Calculated properties

At the hybrid DFT (HSE06) level, B3 beryllium selenide shows a calculated widest band gap in the vicinity of the Fermi level of 3.554 eV and a calculated energy gap between occupied and unoccupied states of 3.554 eV. In the lab, it shows a band gap of 4.3 eV (adamantine, 300 K).
According to DFT (LDA), Pt2CuAl (P4/mmm) has a density of states N(E) averaged over approximately EF ± 0.4 eV of 0.204 states/eV per atom.
At the DFT (PBEsol) level, Cu3Au-type Rh3Hf shows a density of states N(E) averaged over approximately EF ± 0.4 eV of 0.918 states/eV per atom.
At the PBE+D3(BJ) level, a neutral In vacancy (site 2 of 2) in InGa2Se3 (P3m1) (36-atom cell) shows an average outward displacement of the defect's nearest neighbors of -0.666 angstrom and a maximum displacement of a host atom from its unrelaxed position of 1.289 angstrom.
According to revPBE, a C-for-N substitution (site 2 of 3) in NbTi5N6 (P-3m1) (16.7% C) has a density of states N(E) averaged over approximately EF ± 0.4 eV of 0.398 states/eV per atom.
According to DFT (PBEsol), ferroelectric LiNbO3 (R3c) has a lattice parameter a of 5.133 angstrom, a c-axis length of 13.81 angstrom, a density ρ of 4.673 g/cm3, an average nearest-neighbour interatomic distance of 1.917 angstrom and a shortest interatomic distance d_min of 1.884 angstrom. Experimentally, LiNbO3 (R3c) has a = 5.148, c = 13.863 Å (single crystal, congruent composition) and a density of 4.64 g/cm³ (trigonal, X-ray density).
According to DFT (PBE), a Rb-for-Ba substitution in rhombohedral BTO (R3m) (under -1% of biaxial strain in the (0001) plane, 1 in 7) has a lattice parameter a of 5.691 angstrom, a c-axis length of 7.109 angstrom, an average bond length at the dopant site (12 nearest neighbors) of 2.903 angstrom and an atomic volume change ΔΩ/Ω0 of -0.087 %.
According to DFT (r2SCAN), an Al-for-Sn substitution (next to 3 S and 3 Se) in ordered SnS1.25Se0.75 (R3m) (1 in 8) has a net spin magnetic moment per cell of 0.997 μ_B and a highest spin magnetic moment among all atomic sites of 0.178 μ_B.
At the SevenNet-l3i5 (machine-learned potential) level, a (110)-oriented surface of PtAu (P4/mmm) (7.9 Å film) shows a surface energy of 1.27 J/m^2.
According to DFT (PBEsol), the (001) surface of Co2Cu3 (Immm) (12.6 Å film) has an average nearest-neighbour interatomic distance of 2.431 angstrom, an extent of the slab's atomic coordinates along the surface normal of 11.22 angstrom and a shortest interatomic distance d_min of 2.408 angstrom.
At the DFT (PBE) level, a (100)-oriented surface of MnWAs (P4/nmm) (7.5 Å film) (remark: doubtful) shows a density of states N(E) averaged over approximately EF ± 0.2 eV of 1.143 states/eV per atom.
At the PBE0@PBE level, a (11-20)-oriented surface of ordered AlAs0.5Sb0.5 (P3m1) (4.2 Å film) shows a calculated bandgap of 3.01 eV.